First-principles data

formula, space group, system, method, result
alpha-TiCl3, R-3, "sheet, 2 layers", DFT (LDA), electronic density of states near the Fermi level (within about 0.2 eV) 0.678 states/eV per atom; near-EF spin polarization 98.49 %; highest spin moment of any atom 0.735 μB
NbB2 (niobium diboride), -, "(11-20) surface slab, thickness t ≈ 9 Å", DFT-PBE, electronic density of states near the Fermi level (within about 0.2 eV) 0.310 states/eV per atom
MoW5 (010) surface, Cmmm, 9.0 Å thick film, r2SCAN+SOC, electronic density of states near the Fermi level (within about 0.2 eV) 0.633 states/eV per atom
PtBi2, I4/mmm, -, WC, electronic density of states near the Fermi level (within about 0.2 eV) 0.441 states/eV per atom; average Fermi velocity 7.658 10⁵ m/s
HfTiGe2Si2, C2, "(100) surface, 8.7 Å film", DFT-PBEsol, electronic density of states near the Fermi level (within about 0.2 eV) 0.460 states/eV per atom
As2C2Te, P-3m1, "two-dimensional crystal, 1 monolayer", PBEsol+D3(BJ), electronic density of states near the Fermi level (within about 0.2 eV) 0.230 states/eV per atom
ordered PdGe0.5Si0.5 (100) surface, P21, 14.8 Å thick film, DFT-PBE, electronic density of states near the Fermi level (within about 0.2 eV) 0.368 states/eV per atom
hexagonal argentous oxide (11-20) surface, P-3m1, 6.2 Å thick film, DFT-r2SCAN, electronic density of states near the Fermi level (within about 0.2 eV) 0.703 states/eV per atom